We ran SCAN+rVV10 on Zr2Ru3Si (P-3m1) and found that its ΔH_mix relative to RuSi (Pm-3m) and RuZr (Pm-3m) is -1.142 meV/atom.